Relaxed structures from a DFT study of the ligand transfer F* + B(CH3)3 → CH3* + BF(CH3)2, which hands CH3 to a top Si atom (originally bonded to 3 O and 1 F) on α-cristobalite SiO2(101) with 4.9 F per nm²

They can include metastable forms and reference structures, such as a clean host or a free molecule. Learned potentials proposed many of the starting structures, and made any amorphous part.

A slab (BC3F8H17O56Si32), relaxed in r2SCAN+rVV10 with the first 40 atoms held:
117
Lattice="12.8567 0 0 -2.0524 12.6918 0 0 0 25" pbc="T T F"
H 7.08 2.814 6
H 3.353 5.987 6
H -0.375 9.16 6
H 8.755 12.333 6
H 1.73 0.184 6.474
H 10.859 3.357 6.474
H 7.132 6.53 6.474
H 3.405 9.703 6.474
O 5.86 1.102 7.332
O 2.133 4.275 7.332
O 11.262 7.448 7.332
O 7.535 10.621 7.332
Si 6.589 2.542 7.355
Si 2.862 5.715 7.355
Si -0.866 8.888 7.355
Si 8.264 12.061 7.355
Si 2.254 0.295 7.843
O 9.267 0.518 7.774
Si 11.383 3.467 7.843
O 5.539 3.691 7.774
Si 7.656 6.64 7.843
O 1.812 6.864 7.774
Si 3.929 9.813 7.843
O 10.941 10.037 7.774
O 0 2.816 7.898
O 9.129 5.989 7.898
O 5.402 9.162 7.898
O 1.675 12.335 7.898
Si 5.232 0.017 8.345
O 2.383 1.84 8.29
Si 1.505 3.19 8.345
O 11.512 5.013 8.29
Si 10.634 6.363 8.345
O 7.785 8.186 8.29
Si 6.907 9.536 8.345
O 4.058 11.358 8.29
O 7.806 2.577 8.414
O 4.078 5.75 8.414
O 0.351 8.923 8.414
O 9.481 12.096 8.414
Si 9.104 1.719 8.845
Si 5.377 4.892 8.845
Si 1.649 8.065 8.846
Si 10.779 11.237 8.845
O 10.408 2.674 8.865
O 6.681 5.846 8.865
O 2.953 9.02 8.865
O -0.774 12.193 8.866
O 5.26 0.646 9.833
O 1.535 3.819 9.833
O 10.666 6.993 9.833
O 6.936 10.161 9.835
O 8.905 1.123 10.33
O 5.173 4.302 10.331
O 1.45 7.473 10.332
O 10.576 10.643 10.33
Si 4.708 0.358 11.322
O 0.241 2.102 11.314
Si 0.983 3.538 11.322
O 9.378 5.274 11.313
Si 10.113 6.713 11.321
O 5.652 8.435 11.315
Si 6.383 9.876 11.324
O 1.922 11.611 11.309
O 3.651 1.501 11.742
O -0.061 4.694 11.738
O 9.066 7.867 11.734
O 5.335 11.03 11.736
Si 9.513 1.271 11.821
Si 5.788 4.441 11.82
Si 2.06 7.62 11.824
Si -1.668 10.791 11.819
O 10.985 0.613 11.891
O 7.263 3.789 11.874
O 3.53 6.96 11.89
O -0.198 10.13 11.885
O 9.658 2.824 12.241
O 2.202 9.171 12.249
O -1.523 12.344 12.238
Si 12.494 0.988 12.307
Si 8.767 4.161 12.304
O 5.922 5.989 12.259
Si 5.037 7.331 12.317
Si 1.309 10.505 12.307
O 5.923 0.399 12.381
O 2.201 3.572 12.38
O 11.326 6.752 12.383
O 7.598 9.921 12.385
O 8.529 0.493 12.828
Si 3.503 2.719 12.793
O 4.82 3.636 12.819
Si -0.228 5.902 12.796
O 1.072 6.846 12.831
Si 8.904 9.073 12.796
O 10.205 10.017 12.831
Si 5.175 12.241 12.795
F 12.537 1.557 13.772
F 8.797 4.731 13.768
F 5.08 7.925 13.77
F 1.341 11.085 13.767
F 3.291 2.142 14.236
F -0.438 5.318 14.234
F 8.701 8.485 14.233
F 4.968 11.659 14.233
H 2.746 5.39 14.451
H 4.455 5.407 14.974
C 3.418 5.374 15.315
H 3.222 6.322 15.836
H 1.315 3.06 15.956
B 3.09 4.217 16.33
H 0.889 4.685 16.443
H 5.167 3.37 16.495
C 1.593 3.875 16.64
C 4.243 3.461 17.072
H 3.955 2.481 17.456
H 1.428 3.483 17.646
H 4.497 4.068 17.953

A slab (BC3F8H17O56Si32), relaxed in r2SCAN+rVV10 with the first 40 atoms held:
117
Lattice="12.8567 0 0 -2.0524 12.6918 0 0 0 25" pbc="T T F"
H 7.08 2.814 6
H 3.353 5.987 6
H -0.375 9.16 6
H 8.755 12.333 6
H 1.73 0.184 6.474
H 10.859 3.357 6.474
H 7.132 6.53 6.474
H 3.405 9.703 6.474
O 5.86 1.102 7.332
O 2.133 4.275 7.332
O 11.262 7.448 7.332
O 7.535 10.621 7.332
Si 6.589 2.542 7.355
Si 2.862 5.715 7.355
Si -0.866 8.888 7.355
Si 8.264 12.061 7.355
Si 2.254 0.295 7.843
O 9.267 0.518 7.774
Si 11.383 3.467 7.843
O 5.539 3.691 7.774
Si 7.656 6.64 7.843
O 1.812 6.864 7.774
Si 3.929 9.813 7.843
O 10.941 10.037 7.774
O 0 2.816 7.898
O 9.129 5.989 7.898
O 5.402 9.162 7.898
O 1.675 12.335 7.898
Si 5.232 0.017 8.345
O 2.383 1.84 8.29
Si 1.505 3.19 8.345
O 11.512 5.013 8.29
Si 10.634 6.363 8.345
O 7.785 8.186 8.29
Si 6.907 9.536 8.345
O 4.058 11.358 8.29
O 7.806 2.577 8.414
O 4.078 5.75 8.414
O 0.351 8.923 8.414
O 9.481 12.096 8.414
Si 9.104 1.719 8.845
Si 5.377 4.892 8.844
Si 1.649 8.065 8.845
Si 10.779 11.237 8.845
O 10.407 2.674 8.865
O 6.68 5.847 8.865
O 2.953 9.019 8.865
O -0.774 12.193 8.866
O 5.258 0.648 9.833
O 1.534 3.817 9.834
O 10.666 6.991 9.834
O 6.937 10.163 9.834
O 8.903 1.124 10.331
O 5.179 4.296 10.327
O 1.446 7.472 10.331
O 10.577 10.642 10.33
Si 4.704 0.358 11.32
O 0.233 2.102 11.311
Si 0.979 3.536 11.323
O 9.374 5.275 11.315
Si 10.114 6.711 11.323
O 5.65 8.443 11.315
Si 6.386 9.881 11.323
O 1.92 11.61 11.301
O 3.647 1.498 11.746
O -0.062 4.693 11.739
O 9.068 7.867 11.735
O 5.338 11.035 11.737
Si 9.511 1.273 11.822
Si 5.789 4.44 11.818
Si 2.058 7.619 11.821
Si -1.669 10.792 11.821
O 10.98 0.609 11.892
O 7.262 3.787 11.887
O 3.529 6.961 11.88
O -0.199 10.132 11.888
O 9.66 2.825 12.242
O 5.923 5.992 12.243
O 2.203 9.171 12.244
O -1.525 12.346 12.238
Si 12.489 0.987 12.306
Si 8.769 4.162 12.31
Si 5.036 7.331 12.307
Si 1.311 10.506 12.303
O 5.919 0.397 12.381
O 2.193 3.564 12.384
O 11.326 6.748 12.387
O 7.6 9.922 12.384
O 8.524 0.499 12.831
Si 3.498 2.717 12.796
O 4.81 3.643 12.811
Si -0.225 5.901 12.8
O 1.074 6.847 12.831
Si 8.905 9.073 12.797
O 10.206 10.017 12.833
Si 5.173 12.244 12.795
F 12.531 1.559 13.77
F 8.808 4.732 13.773
F 5.075 7.908 13.769
F 1.349 11.088 13.763
F 3.307 2.152 14.246
F -0.435 5.315 14.237
F 8.697 8.487 14.234
F 4.966 11.66 14.234
H 3.395 5.476 14.25
H 6.012 5.544 15.077
C 3.157 5.395 15.314
H 6.104 3.805 15.379
H 2.131 5.039 15.424
H 3.178 6.431 15.683
C 5.762 4.762 15.797
B 4.239 4.609 16.138
H 6.371 4.903 16.695
H 2.977 3.039 17.056
C 3.79 3.713 17.341
H 4.585 3.131 17.811
H 3.359 4.364 18.112

A slab (BC3F8H17O56Si32), relaxed in r2SCAN+rVV10 with the first 40 atoms held:
117
Lattice="12.8567 0 0 -2.0524 12.6918 0 0 0 25" pbc="T T F"
H 7.08 2.814 6
H 3.353 5.987 6
H -0.375 9.16 6
H 8.755 12.333 6
H 1.73 0.184 6.474
H 10.859 3.357 6.474
H 7.132 6.53 6.474
H 3.405 9.703 6.474
O 5.86 1.102 7.332
O 2.133 4.275 7.332
O 11.262 7.448 7.332
O 7.535 10.621 7.332
Si 6.589 2.542 7.355
Si 2.862 5.715 7.355
Si -0.866 8.888 7.355
Si 8.264 12.061 7.355
Si 2.254 0.295 7.843
O 9.267 0.518 7.774
Si 11.383 3.467 7.843
O 5.539 3.691 7.774
Si 7.656 6.64 7.843
O 1.812 6.864 7.774
Si 3.929 9.813 7.843
O 10.941 10.037 7.774
O 0 2.816 7.898
O 9.129 5.989 7.898
O 5.402 9.162 7.898
O 1.675 12.335 7.898
Si 5.232 0.017 8.345
O 2.383 1.84 8.29
Si 1.505 3.19 8.345
O 11.512 5.013 8.29
Si 10.634 6.363 8.345
O 7.785 8.186 8.29
Si 6.907 9.536 8.345
O 4.058 11.358 8.29
O 7.806 2.577 8.414
O 4.078 5.75 8.414
O 0.351 8.923 8.414
O 9.481 12.096 8.414
Si 9.104 1.719 8.846
Si 5.377 4.893 8.843
Si 1.649 8.064 8.846
Si 10.779 11.237 8.845
O 10.408 2.674 8.865
O 6.681 5.848 8.865
O 2.953 9.019 8.866
O -0.774 12.192 8.865
O 5.259 0.647 9.834
O 1.536 3.818 9.834
O 10.663 6.99 9.834
O 6.935 10.16 9.835
O 8.903 1.125 10.331
O 5.179 4.297 10.326
O 1.447 7.471 10.331
O 10.577 10.643 10.33
Si 4.704 0.355 11.32
O 0.227 2.1 11.3
Si 0.976 3.532 11.32
O 9.373 5.276 11.322
Si 10.113 6.712 11.325
O 5.651 8.44 11.323
Si 6.385 9.88 11.326
O 1.925 11.603 11.302
O 3.641 1.491 11.743
O -0.066 4.69 11.737
O 9.069 7.869 11.739
O 5.337 11.034 11.738
Si 9.51 1.273 11.823
Si 5.787 4.437 11.818
Si 2.058 7.615 11.823
Si -1.668 10.794 11.819
O 10.979 0.608 11.895
O 7.26 3.784 11.887
O 3.53 6.959 11.882
O -0.199 10.132 11.887
O 9.658 2.825 12.243
O 2.199 9.166 12.249
O -1.524 12.348 12.235
Si 12.488 0.989 12.302
Si 8.765 4.161 12.313
O 5.921 5.987 12.251
Si 5.036 7.327 12.313
Si 1.31 10.503 12.304
O 5.917 0.397 12.383
O 2.185 3.553 12.386
O 11.329 6.751 12.384
O 7.6 9.924 12.385
O 8.523 0.499 12.83
Si 3.494 2.71 12.793
O 4.803 3.637 12.803
Si -0.226 5.897 12.798
O 1.076 6.837 12.832
Si 8.906 9.077 12.798
O 10.206 10.023 12.833
Si 5.172 12.244 12.796
F 12.537 1.566 13.763
F 8.8 4.729 13.778
F 5.071 7.9 13.777
F 1.347 11.087 13.763
F 3.311 2.138 14.243
F -0.442 5.311 14.234
F 8.701 8.495 14.238
F 4.968 11.66 14.235
H 3.443 5.466 14.331
H 5.921 3.545 15.302
H 2.107 4.777 15.292
C 3.108 5.211 15.339
H 5.985 5.304 15.253
C 5.676 4.456 15.867
H 2.995 6.174 15.859
B 4.141 4.38 16.182
H 6.303 4.413 16.762
H 2.609 3.212 17.354
C 3.655 3.52 17.397
H 4.282 2.645 17.583
H 3.762 4.148 18.292

A slab (CF7H11O56Si32), relaxed in r2SCAN+rVV10 with the first 40 atoms held:
107
Lattice="12.8567 0 0 -2.0524 12.6918 0 0 0 25" pbc="T T F"
H 7.08 2.814 6
H 3.353 5.987 6
H -0.375 9.16 6
H 8.755 12.333 6
H 1.73 0.184 6.474
H 10.859 3.357 6.474
H 7.132 6.53 6.474
H 3.405 9.703 6.474
O 5.86 1.102 7.332
O 2.133 4.275 7.332
O 11.262 7.448 7.332
O 7.535 10.621 7.332
Si 6.589 2.542 7.355
Si 2.862 5.715 7.355
Si -0.866 8.888 7.355
Si 8.264 12.061 7.355
Si 2.254 0.295 7.843
O 9.267 0.518 7.774
Si 11.383 3.467 7.843
O 5.539 3.691 7.774
Si 7.656 6.64 7.843
O 1.812 6.864 7.774
Si 3.929 9.813 7.843
O 10.941 10.037 7.774
O 0 2.816 7.898
O 9.129 5.989 7.898
O 5.402 9.162 7.898
O 1.675 12.335 7.898
Si 5.232 0.017 8.345
O 2.383 1.84 8.29
Si 1.505 3.19 8.345
O 11.512 5.013 8.29
Si 10.634 6.363 8.345
O 7.785 8.186 8.29
Si 6.907 9.536 8.345
O 4.058 11.358 8.29
O 7.806 2.577 8.414
O 4.078 5.75 8.414
O 0.351 8.923 8.414
O 9.481 12.096 8.414
Si 9.104 1.719 8.844
Si 5.375 4.89 8.847
Si 1.649 8.064 8.845
Si 10.779 11.238 8.844
O 10.407 2.674 8.866
O 6.68 5.846 8.865
O 2.953 9.019 8.866
O -0.774 12.192 8.866
O 5.267 0.649 9.831
O 1.54 3.819 9.832
O 10.664 6.988 9.836
O 6.937 10.165 9.834
O 8.904 1.124 10.33
O 5.168 4.296 10.329
O 1.446 7.476 10.332
O 10.575 10.645 10.33
Si 4.701 0.375 11.317
O 0.244 2.104 11.308
Si 1 3.536 11.326
O 9.369 5.27 11.317
Si 10.113 6.705 11.325
O 5.657 8.435 11.312
Si 6.386 9.876 11.323
O 1.922 11.619 11.299
O 3.657 1.52 11.737
O -0.055 4.691 11.732
O 9.07 7.862 11.743
O 5.333 11.023 11.744
Si 9.51 1.273 11.821
Si 5.768 4.429 11.825
Si 2.058 7.623 11.822
Si -1.669 10.794 11.819
O 10.984 0.619 11.891
O 7.248 3.78 11.877
O 3.529 6.966 11.885
O -0.197 10.137 11.885
O 9.646 2.823 12.25
O 5.922 5.985 12.245
O 2.2 9.175 12.248
O -1.526 12.346 12.243
Si 12.494 0.993 12.298
Si 8.751 4.158 12.304
Si 5.04 7.325 12.304
Si 1.312 10.514 12.295
O 5.919 0.398 12.381
O 2.2 3.568 12.394
O 11.328 6.74 12.387
O 7.602 9.92 12.384
O 8.53 0.486 12.827
O 4.799 3.654 12.839
Si -0.219 5.895 12.792
O 1.077 6.846 12.833
Si 8.907 9.073 12.797
O 10.208 10.017 12.832
Si 5.171 12.241 12.791
Si 3.489 2.689 12.871
F 12.541 1.558 13.768
F 8.779 4.73 13.769
F 5.076 7.903 13.767
F 1.344 11.1 13.757
F -0.419 5.309 14.233
F 8.701 8.495 14.239
F 4.958 11.672 14.237
C 3.253 1.994 14.544
H 2.386 1.333 14.576
H 4.129 1.417 14.847
H 3.098 2.788 15.276
